At the r²SCAN+U level, La₃FeO₇ (Cmcm) shows a magnetic moment of 0.29 μB/atom.
According to DFT (r2SCAN), LiCe(BH4)3Cl (I-43m) has a magnetic moment of 0.06 μB/atom.